{"formula": "LiCr2F6", "sg": "Pc, no. 7", "xc": "r²SCAN+U", "energy of formation [eV/atom]": -2.97}